r²SCAN+rVV10//rev-vdW-DF2 predicts that the reaction H2* + Cl* → HCl* + H* on Si-terminated hexagonal MoSi2(10-11) (remark: not checked against measurements) has a reaction energy with each species adsorbed separately of 0.69 eV.